Calculated properties

Formula	Space group	Case	Functional	Remark	Energy of substitution [eV]
wolframite-type magnesium tungsten oxide	-	Ge_W, 1 in 8	r2SCAN+rVV10	-	6.6
Fe5Si3	P63/mcm	In_Fe (15-fold site), 1 in 20	PET-OMat-S (machine-learned potential)	-	1.9
manganese aluminum	P4/mmm	Pt_Al, 1 in 16	PBEsol	-	-0.2
AgAl6	R-3m	Li_Ag, 1 in 4	HSE06	-	-0.4
nickel difluoride	Cmmm	Al_Ni, 1 in 8	PBEsol	doubtful: it relaxed to a cell whose proportions differ from the given one's by over 8%	-5.3
BHfRh3	Pm-3m	Sc_Hf, 1 in 7	r2SCAN-L	doubtful: it includes the strain energy of another functional's geometry	-0.2
AgCu2S4Ti	I-42m	Cl_S, 1 in 16	optPBE-vdW	doubtful: it includes the strain energy of another functional's geometry	-1.1
CoGeNi3Si3	Pmm2	Ag_Ni (10-fold site), 1 in 12	MACE-MPA-0 (machine-learned potential)	-	2.2
FeO4V2	Fd-3m	Ti_V, 1 in 8	BEEF-vdW	doubtful: it includes the strain energy of another functional's geometry	-1.6
Ca3InRh8	R3m	Pt_Rh (site 2 of 4), 1 in 32	BEEF-vdW	doubtful: it includes the strain energy of another functional's geometry	-0.9
Hg7Se3Te4	Cm	Li substituting for Hg (site 6 of 7), 1 in 21	HSE06	-	-0.8
Cd4F6O	P42/nmc	Cl_F (site 1 of 2), 1 in 24	r2SCAN+rVV10	-	2.7
Al3Pt2	P-3m1	Hf_Al (6-fold site), 1 in 18	r2SCAN+SOC	doubtful: it includes the strain energy of another functional's geometry	0.8
AlPt9Ta2	P4/mmm	Ti_Ta, 1 in 4	r²SCAN	-	-1.4
Al4As5Ga3P2	R3m	Ge_As (site 1 of 5), 1 in 15	PET-OMat-S+D3(BJ) (machine-learned potential)	-	1.1
ditantalum silicide	I4/mcm	Pb_Si, 1 in 8	BEEF-vdW	doubtful: it includes the strain energy of another functional's geometry	5.0
AuMg4Sn	R-3m	Zn_Mg (10-fold site), 1 in 16	r2SCAN+rVV10	-	0.5
pentatantalum trisilicide	Fmmm	Cd_Ta (4-fold site), 1 in 20	rev-vdW-DF2	doubtful: it includes the strain energy of another functional's geometry	3.3
Al2As7Ga6Sb	Pmm2	S_As (site 3 of 4), 1 in 14	r²SCAN	-	0.5
AuGe2Zr	C2/m	Cd_Au, 1 in 8	HSE06	doubtful: it includes the strain energy of another functional's geometry	0.0
Zn2AlNO2	Cmc21	Ga substituting for Al, 1 in 6	r²SCAN	-	2.4
NiAs-type barium monoxide	P63/mmc	Lu_Ba, 1 in 18	PET-OMat-S (machine-learned potential)	-	-1.6
LaSiZn	P-6m2	Li_Zn, 1 in 8	r2SCAN+SOC	-	0.7
Mn2Ti3Zr	P4/mmm	Fe_Mn, 1 in 8	vdW-DF-cx	doubtful: it includes the strain energy of another functional's geometry	-0.4